Simulation summary

| formula | symmetry | method | ferroelectric double-well depth [meV/atom] | barrier height ΔE for switching the polarization from +P to −P [meV/atom] |
|---|---|---|---|---|
| hexagonal NaSb3F10 | P6_3 | r²SCAN, an upper bound | 122.7 | 189.8 |